Computed values

* SrAgAuZn₂ (space group Imm2): DFT-r2SCAN elastic constant (C11) 79.8 GPa, elastic constant (C12) 46.9 GPa, elastic constant (C13) 61.1 GPa, elastic constant (C22) 78.9 GPa, elastic constant (C23) 61.5 GPa, elastic constant (C33) 92.1 GPa
* Sc₁₁Rh₄ (space group Fm3̄m): DFT-r2SCAN magnetic moment 0.03 μB per atom
* V₆IrSn (space group Pm3̄): DFT-r2SCAN absorption of a small sphere in water (400 to 700 nm) 10 μm²/μm³, absorption of a small sphere in water (700 to 1350 nm) 2.9 μm²/μm³
* Pu₂BrCl₃ (space group C2/m): r2SCAN+rVV10 magnetisation 0.79 T
* CoPt₃ (space group Pmm2): DFT-r2SCAN mean interband ε2 from 800 to 2500 nm 61
* Na3Cu2IrO6 (space group C2/m): DFT-HSE06 calculated least direct gap 0.50 eV
* BaCa₃F₈ (space group Pm3̄m): DFT-r2SCAN r2SCAN gap without the coupling 7.18 eV
* Y₃Cu₄Ga₄ (space group Immm): DFT-r2SCAN electrons per atom (filled shells, Y 4d) 2.1, band centre from the Fermi level (filled shells, Y 4d) -2.14 eV, electrons per atom (filled shells, Cu 3d) 9.7, band centre from the Fermi level (filled shells, Cu 3d) -3.06 eV, electrons per atom (filled shells, Ga 4s) 1.2, band centre from the Fermi level (filled shells, Ga 4s) -6.42 eV
* NiCoTe4 (space group C2/m): r2SCAN+rVV10 mean Bader charge (Ni) 0.05 e, mean Bader charge (Co) 0.11 e, mean Bader charge (Te) -0.04 e
* NaZn₂GaBr₆ (space group C2/c): r2SCAN+rVV10 nearest neighbours (Zn–Br) 2.36 Å, nearest neighbours (Na–Br) 2.88 Å, nearest neighbours (Ga–Br) 2.97 Å
* Tl₃UBr₂Cl₆ (space group C2/m): r2SCAN+rVV10 hole mass (at 16° from [101]) 0.77 m_e, hole mass (along b) 4.2 m_e, hole mass (at 35° from c) 7.8 m_e
* Yb(OH)₂Cl (space group Pnma): r2SCAN+rVV10 largest spin moment within a sphere 0.94 μB, best other order less best altermagnet -1.3 meV per magnetic atom
* Zr₅Sb₃S (space group P6₃/mcm): DFT-r2SCAN electrons per atom (filled shells, Zr 4d) 3.3, band centre from the Fermi level (filled shells, Zr 4d) -2.50 eV, electrons per atom (filled shells, Sb 5s) 1.5, band centre from the Fermi level (filled shells, Sb 5s) -10.55 eV, electrons per atom (filled shells, Sb 5p) 3.6, band centre from the Fermi level (filled shells, Sb 5p) -3.92 eV
* Cu₂Au₂Zn (space group C2/m): DFT-r2SCAN states at Fermi level with spin-orbit coupling 0.29 per eV per atom
* La₂MgCu₃ (space group P3̄m1): DFT-r2SCAN colour CIELAB (L*) 81, colour CIELAB (a*) -3, colour CIELAB (b*) 9, colour CIELAB (C*) 9
* Y₂PtSi₃ (space group Fmmm): DFT-r2SCAN elastic constant (C11) 273 GPa, elastic constant (C12) 49.1 GPa, elastic constant (C13) 99.7 GPa, elastic constant (C22) 163 GPa, elastic constant (C23) 49.9 GPa, elastic constant (C33) 272 GPa